DFT results

We ran DFT (r2SCAN) on CsS2O4 (P21/c) and found that its highest Γ-point phonon frequency without LO–TO splitting is 1314 cm^-1, its frequency of the most intense Raman mode in the 120–400 cm⁻¹ range is 228 cm^-1, its differential Raman cross-section per unit volume of the most intense peak between 120 and 400 cm⁻¹ is 75.9 10⁻⁹ per cm and steradian, its total Raman dS/dΩ (non-LO modes, 120–400 cm⁻¹) is 209.0 10⁻⁹ per cm and steradian and its peak area of the strongest Raman mode in the 120–400 cm⁻¹ region normalized to the area of the entire spectrum is 9 %.

When Hg₃Se₂F₂ (I2₁3) is calculated with DFT (r2SCAN), the highest Γ-point phonon frequency without LO–TO splitting is 227 cm^-1, the strongest IR peak wavenumber is 135 cm^-1, the ratio of strongest-line to total infrared intensity (I_max/I_tot) is 35 %, the integrated intensity of the strongest infrared band is 470 km/mol per formula unit and the total integrated infrared absorption intensity per unit volume is 8.95 km/mol per Å³.

When TaNbS₂Cl₂ (P3m1) is calculated with vdW-DF-cx, the highest Γ-point phonon frequency without LO–TO splitting is 441 cm^-1.

When Ba(N3)Cl (P21/m) is calculated with DFT (r2SCAN), the highest Γ-point phonon frequency without LO–TO splitting is 2142 cm^-1, the frequency of the most intense Raman mode in the 120–400 cm⁻¹ range is 201 cm^-1, the differential Raman cross-section per unit volume of the most intense peak between 120 and 400 cm⁻¹ is 276.0 10⁻⁹ per cm and steradian, the total Raman dS/dΩ (non-LO modes, 120–400 cm⁻¹) is 647.5 10⁻⁹ per cm and steradian and the contribution of the strongest Raman mode between 120 and 400 cm⁻¹ to the total peak area above 50 cm⁻¹ (without longitudinal optical modes) is 35 %.